Computed values

We ran PET-OMat-S (machine-learned potential) on the (100) facet of Co1 Cu3 Ti4 [I4mm] (6.4 Å film) and found that its surface energy per unit area is 1.77 J/m².
When the (010) facet of Ca3 Co4 Ga2 [C2/m] (6.1 Å film) is calculated with r²SCAN (remark: doubtful: it includes the strain energy of another functional's geometry), the surface energy per unit area is 1.25 J/m².
When the (10-10) surface of Zn6Se5Te [P31m] (12.1 Å film) is calculated with LDA (remark: doubtful: it includes the strain energy of another functional's geometry), the surface energy per unit area is 0.44 J/m².
We ran r²SCAN on the (010) surface of Zr3S [Cmcm] (10.0 Å film) and found that its surface energy per unit area is 1.85 J/m².
We ran r²SCAN on the (100) facet of Ca1 La2 Pd2 [P4/mbm] (11.9 Å film) and found that its surface energy per unit area is 0.91 J/m².
When the (010) facet of ordered Zr0.5Ti0.5MoC2 [C2/m] (4.6 Å film) is calculated with LDA (remark: doubtful: it includes the strain energy of another functional's geometry), the surface energy per unit area is 3.37 J/m².
When the (100) facet of potassium cuprate(III) [Cmcm] (11.2 Å film) is calculated with PBEsol, the surface energy per unit area is 0.26 J/m².
We ran r²SCAN on the (11-20) facet of Cu2 Ni1 Sr1 [R3m] (4.1 Å film) and found that its surface energy per unit area is 1.17 J/m².
When the (110) facet of Mo1 V1 [Pm-3m] (8.6 Å film) is calculated with HSE06 (remark: doubtful: it includes the strain energy of another functional's geometry), the surface energy per unit area is 3.00 J/m².
We ran PBEsol on the (110) facet of Fe1 Ir2 Mg1 [Fm-3m] (8.5 Å film) and found that its surface energy per unit area is 2.12 J/m².
We ran HSEsol on the (110) facet of Co3 Fe5 Ni1 Pt1 [P4mm] (7.7 Å film) (remark: doubtful: it includes the strain energy of another functional's geometry) and found that its surface energy per unit area is 2.52 J/m².
We ran r2SCAN+D3(BJ) on the (001) facet of LiTiSi2O6 clinopyroxene [C2/c] (9.9 Å film) and found that its surface energy per unit area is 1.90 J/m².